We ran r²SCAN molecular dynamics on the recoil ejection of CH3 from the surface of α-cristobalite SiO2(101) with 4.9 OCH3 per nm² (kick along the outward normal to the group CH3 as a whole, which has 1 C-O bond to the surface and whose C lies 1.02 Å below the highest atom, 1.63 nm² cell at 0 K, one trajectory after a recoil of 6.186 eV) and found that its normal component of the CH$_3$ kinetic energy after 157.25 fs is 0.10 eV and its normal component of the CH$_3$ kinetic energy after 196.25 fs is 0.15 eV.